DFT results

Calculations on a surface N atom (bonded to 5 Ti, and to Si of the adsorbate; level with the adsorbate-free surface's top heavy atom) beside intact adsorbed SiF4 on bare TiN (100) substrate (coverage 0.86 per nm²) with r2SCAN+rVV10 yield a shortest bond length N-Ti of 2.20 Å, a longest bond length N-Ti of 2.25 Å and a bond length N-Si (to the adsorbate) of 1.71 Å.
With r2SCAN meta-GGA, we obtain for a near-interface N-Ga3 dangling bond for Al2O3 on GaN(0001) (1.2 Å into the GaN from interface 2, the N face, (000-1), of GaN against Al2O3) (remark: one site in one model; shallow levels aren't counted) a stable charge with the Fermi level at the VBM of GaN of 0.00 e and a stable charge with the Fermi level at the CBM of GaN of -1 e.
With HSE06 (relaxed in HSE06) + transition-state theory with r2SCAN prefactors, we obtain for oxygen vacancy (V_O) in amorphous indium gallium zinc oxide with In:Ga:Zn = 2:3:1 (mean over samples) (remark: a learned potential made the glass; not checked against measurements) a log10 of the defect's diffusivity in cm²/s (at 100 °C, Fermi level at the conduction band minimum, with trapping at charge 0) of -22.1, a log10 of the defect's diffusivity in cm²/s (at 200 °C, Fermi level at the conduction band minimum, with trapping at charge 0) of -17.7, a log10 of the defect's diffusivity in cm²/s (at 300 °C, Fermi level at the conduction band minimum, with trapping at charge 0) of -14.8 and a log10 of the defect's diffusivity in cm²/s (at 400 °C, Fermi level at the conduction band minimum, with trapping at charge 0) of -12.8.
Calculations on an O atom (bonded to 1 In and 2 Ga; to 1 In and 3 Ga without the defect; 2.16 Å from the defect) at an O vacancy holding two H (charge +2; as one H on metal and a hydroxyl; the missing O was bonded to 2 Ga and 1 Zn; nearest metals Ga at 2.0 Å, Zn at 2.1 Å, Ga at 2.5 Å, Ga at 3.1 Å and In at 3.4 Å) in a-InGaZnO4 with r2SCAN meta-GGA (remark: not checked against measurements; a learned potential made the glass; without the cell's charged background, about 0.2 eV higher per unit of positive charge; with the core hole its sign may differ) yield an initial-state O 1s binding-energy shift (relative to its element's mean in the defect-free film) of 0.22 eV and an initial-state O 1s binding-energy shift (relative to the same atom without the defect) of 0.47 eV.
Calculations on an O atom (bonded to 4 In; 3.46 Å from the defect) at interstitial H (charge -1; as H on metal; nearest metals In at 1.9 Å, In at 1.9 Å, In at 2.1 Å, In at 3.0 Å and In at 3.2 Å) in non-crystalline In-Zn oxide of metal composition In:Zn = 5:1 with r2SCAN meta-GGA (remark: not checked against measurements; a learned potential made the glass; usually not the lowest form at this charge; without the cell's charged background, about 0.2 eV higher per unit of positive charge; with the core hole its sign may differ) yield an initial-state O 1s binding-energy shift (relative to its element's mean in the defect-free film) of -0.02 eV and an initial-state O 1s binding-energy shift (relative to the same atom without the defect) of -0.07 eV.
With r2SCAN meta-GGA, we obtain for Cu migration by the vacancy mechanism in NiSi [Pnma] (on Si's site, paired with a vacancy of Si, axes b < a < c, rich limits set by the pure elements or spontaneous vacancies, ignoring other compounds) (remark: this method missed its lab check; diffusion in real samples may be far faster) an activation energy of diffusion with equilibrium vacancies (Ni-rich) of 1.96 eV and an activation energy of diffusion with equilibrium vacancies (Si-rich) of 2.90 eV.
Calculations on a Fe substitutional on Si in Si2N2O [Cmc21, no. 36] (charge -1, spin 5/2, about C1 symmetry, nucleus: N with 2 Si at 1.67 to 1.68 Å and 1 Fe at 1.89 Å, 1.89 Å from the atom with the most spin) with HSE06 hybrid DFT (remark: the sign means little, as η is near 1) yield a quadrupole coupling eQVzz/h of ¹⁴N of -1.15 MHz and a field-gradient asymmetry η of 0.91.
Calculations on a near-interface O dangling bond back-bonded to three Hf for amorphous HfO2 on monolayer MoS2 (2.0 Å into the amorphous HfO2 from interface 1) with HSE06+D3(BJ) (remark: one site in one model; the glass itself may hold the carrier; the carrier is trapped on other atoms nearby; this method missed its lab check) yield a transition level above valence band of monolayer MoS2 (0/-1) of 0.31 eV.
With r2SCAN ΔSCF on r2SCAN+rVV10 geometries, we obtain for an N atom (bonded to 2 C and Hf; accepting an H bond from O; one of 2 alike) of intact adsorbed HfCp(NMe2)3 on hydroxylated monoclinic HfO2(-111), with 2.3 terminal OH and 2.3 bridging OH per nm² (coverage 0.76 per nm²) (remark: not checked against measurements) a core-level N 1s binding-energy shift (relative to N bonded to 2 C and Hf in gaseous HfCp(NMe2)3) of 0.15 eV, an initial-state part of the N 1s shift (relative to N bonded to 2 C and Hf in gaseous HfCp(NMe2)3) of 1.12 eV and a final-state (screening) part of the N 1s shift (relative to N bonded to 2 C and Hf in gaseous HfCp(NMe2)3) of -0.97 eV.
With r2SCAN meta-GGA, we obtain for the Ar interstitial in 3C-SiC [F-43m, no. 216] (in the lowest form on its migration path) (remark: not checked against measurements) a relaxation volume (charge 0) of 19.4 Å³.
With r2SCAN+rVV10, we obtain for single Ag atom on suspended pristine single-layer 1H-MoS2, 2% biaxial tension applied (where it lands) a Bader charge of Ag of 0.51 e, a shortest Ag-S distance of 2.59 Å and a shortest Ag-Mo distance of 3.30 Å.
Calculations on tetragonal (P42/nmc) ZrO2 with La on 6.25% of the cation sites, Gd on 6.25% of the cation sites and compensating vacancies on 3.12% of the O sites (stress-free, one quasi-random Zr28La2Gd2O62 cell) with r2SCAN meta-GGA (remark: not checked against measurements) yield a shortest edge of the pseudocubic cell of 5.156 Å, a middle edge of the pseudocubic cell of 5.158 Å and a longest edge of the pseudocubic cell of 5.219 Å.
Calculations on Cu on Ti's site in cubic SrTiO3 [Pm-3m] with r2SCAN meta-GGA (remark: the spin is unsure) yield a unpaired electrons (charge -1) of 2, a unpaired electrons (charge -2) of 1, a unpaired electrons (charge -3) of 0.0, a local moment on the Cu atom (charge -1, in its PAW sphere) of 0.98 μB and a local moment on the Cu atom (charge -2, in its PAW sphere) of 0.69 μB.
Calculations on wurtzite AlN alloyed with Sc at 45.8% of the cation sites (stress-free, one quasi-random Al26Sc22N48 cell, single domain) with r2SCAN+rVV10 (remark: functionals disagree widely) yield a piezoelectric constant e33 of 3.36 C/m².
With ωB97X-D3(BJ), we obtain for gaseous MoO2ClBr (name: bromochlorodioxomolybdenum) a Hirshfeld charge on the Mo atom of 0.86 e, a Hirshfeld charge on each O atom of -0.29 e, a Hirshfeld charge on the Cl atom of -0.15 e and a Hirshfeld charge on the Br atom of -0.12 e.
Calculations on the reaction (EtCp)* → cyclo[C(CHCH3)CHCHCHCH]* + H* on Ru(0001) with harmonic transition-state theory on RPBE//rev-vdW-DF2 yield a log10 of the forward rate constant in s⁻¹ (200 °C) of 11.3, a log10 of the forward rate constant in s⁻¹ (300 °C) of 11.6, a log10 of the forward rate constant in s⁻¹ (400 °C) of 11.8 and a log10 of the backward rate constant in s⁻¹ (300 °C, per site at unit coverages) of 6.9.